Simulation summary

Q: What does DFT (PBE) give for a 2D sheet of Ag1 Hg1 I2?
A: The work function Φ is 5.04 eV.

Task: estimate the LAK result for CoNiGeSi (space group Pm) (+2% biaxial strain in the (001) plane).
Answer: calculated band-gap energy 0.00 eV

Task: estimate the DFT (r2SCAN) result for Lu3LaB (space group Pm-3m).
Answer: electronic density of states near the Fermi level (within about 0.2 eV) 1.173 states/eV per atom

Q: What does rev-vdW-DF2 give for O4 Pb1 Sn3 (space group Cm) (at 2 GPa)?
A: The electron band mass is 0.26 mₑ.

Q: What does DFT (PBEsol) give for rhombohedral double perovskite Ba$_2$BiTaO$_6$ (+1% biaxial strain in the (0001) plane)?
A: The volume per atom is 15.8 Å³/atom.

Task: estimate the DFT (PBEsol) result for Gd2 O2 Se1 (space group P$\bar{3}$m1) (+1.5% uniaxial strain along [0001], other dimensions held).
Answer: largest single-site spin moment (m$_{max}$) 6.785 μ_B, elastic strain energy 2.303 meV atom⁻¹ and stress along the uniaxial loading direction (positive for tension) 2.777 GPa

Q: What does DFT (PBEsol) give for La1 O4 Pb1 Sc1 (space group I4mm) (+3% uniaxial strain along [001])?
A: The hole conductivity effective mass (directional harmonic mean) is 0.690 mₑ, the elastic strain energy is 1.666 meV atom⁻¹ and the stress along the uniaxial loading direction (positive for tension) is 1.285 GPa.

Task: estimate the DFT (PBEsol) result for Ru2 Ta1 Ti1 (space group P4/mmm) (+1% uniaxial strain along [001]).
Answer: volume per atom 14.8 Å³/atom